{"compound": "RbK5P2", "space_group": "P3m1", "method": "PET-OMat-S+D3(BJ) (machine-learned potential)", "bulk modulus [GPa]": 15}
{"compound": "FrK2F3", "space_group": "P-3m1", "method": "r²SCAN", "theoretical smallest direct gap [eV]": 6.059}
{"compound": "Hf2ZrC2", "space_group": "R-3m", "method": "PET-OMAD-S (machine-learned potential)", "lowest optical phonon at the zone centre (negative if imaginary) [cm⁻¹]": 99.23}
{"compound": "Ga4Al2P3As3", "space_group": "P-4m2", "method": "GFN1-xTB (tight binding)", "remark": "without LO-TO splitting", "highest zone-center phonon frequency [cm-1]": 387}
{"compound": "CuPS", "space_group": "Pnma", "method": "r²SCAN", "lowest optical phonon at the zone centre (negative if imaginary) [cm⁻¹]": 57.44, "mean lattice thermal conductivity at 300 K [W/(m K)]": 9.934, "mean lattice thermal conductivity at 300 K with a single isotope of each element [W/(m K)]": 10.01}
{"compound": "GaAlP2", "space_group": "R-3m", "system": "biaxial ε∥ = +1%, (0001) plane", "method": "GGA-PBEsol", "lattice constant a [Å]": 3.875, "lattice constant c [Å]": 38.56, "density [g/cm³]": 3.152, "mean distance to the nearest neighbour [Å]": 2.304, "shortest distance from Al to its first shell of neighbours [Å]": 2.394, "longest distance from Al to its first shell of neighbours [Å]": 2.592}
{"compound": "ScAgTe2", "space_group": "P-3m1", "method": "HSE", "theoretical band gap [eV]": 0.91}
{"compound": "Cs2Li4BrCl5", "space_group": "I-42m", "method": "DFT-LDA", "volume [Å³/atom]": 23.8}
{"compound": "Hf4GaGeC2", "space_group": "P-6m2", "method": "r²SCAN", "density of states within about 0.2 eV of the Fermi level [states/eV per atom]": 0.321}
{"compound": "Pb2Cd2S3Te", "space_group": "Cm", "method": "DFT-LDA", "remark": "doubtful: it relaxed to a cell whose proportions differ from the given one's by over 8%", "lowest optical phonon at the zone centre (negative if imaginary) [cm⁻¹]": 33.18}
{"compound": "Ga3AlAs2Sb2", "space_group": "R3m", "system": "ε_[1-100] = +1%, uniaxial", "method": "MACE-MPA-0 (machine-learned potential)", "lowest optical phonon at the zone centre (negative if imaginary) [cm⁻¹]": 40.58}
{"compound": "KLiNb2O6", "space_group": "R3", "method": "HSE", "remark": "doubtful: the cell and its end members may not have kept one structure", "energy of mixing from LiNbO3 and KNbO3 in the R3c structure [meV/atom]": 49.67}